Computed values

* Sn$_{2}$Ti [I4/mcm]: HSE minimum optical phonon frequency ω$_{min}$ at the Γ point (imaginary modes negative) 60.93 1/cm